{"formula": "C2O6Sn", "sg": "C222", "xc": "HSE06@PBE", "calculated band-gap energy [eV]": 4.3}
{"formula": "AlGaO6Sc2", "sg": "Cm", "case": "uniaxial ε_[010] = -3%, ε_⊥ = 0", "xc": "DFT-HSE06", "calculated E_g (direct) [eV]": 4.691}
{"formula": "HfS6Sn2", "sg": "P-3m1", "case": "biaxially strained by -2% in the (0001) plane", "xc": "r²SCAN+D3(BJ)", "direction-averaged hole mass m_h (harmonic mean) [m_e]": 0.397, "energy difference ΔE with respect to the unstrained lattice [meV per atom]": 10.43, "average in-plane stress (tensile positive) [GPa]": -3.715}
{"formula": "Al5CuNiPt2", "sg": "P3m1", "case": "P = 3 GPa", "xc": "PET-MAD-S 1.6 (machine-learned potential)", "volume per atom [Å³ per atom]": 16}
{"formula": "PtPdSe2S2", "case": "sheet, -0.8% biaxial strain in its plane", "xc": "DFT-PBE", "mean NN distance [Å]": 2.298, "thickness between the outermost atoms [Å]": 6.184, "d_min(S–first shell) [Å]": 2.284, "longest S–X distance (X = first-shell neighbor) [Å]": 2.354}
{"formula": "Cu5Ni4Sn3", "sg": "P3m1", "xc": "LAK", "density of electronic states g(E) within roughly 0.4 eV on either side of the Fermi level [states/eV per atom]": 0.438}
{"formula": "CHfNNb", "sg": "C2", "xc": "SevenNet-l3i5 (machine-learned potential)", "heat of formation [eV/atom]": -1.1}
{"formula": "CrN2W", "sg": "R-3m", "xc": "DFT-PBEsol", "remark": "not the ground state", "magnetization M [Bohr magnetons per atom]": 0.7}